formula, symmetry, functional, reflectivity (450 nm) [%], reflectivity (550 nm) [%], reflectivity (633 nm) [%], reflectivity (650 nm) [%]
Mg4Au5Ga, P4/mmm, r2SCAN meta-GGA, 85, 85, 84, 84
Y2SnGe2, Cmmm, r2SCAN meta-GGA, 50, 53, 54, 54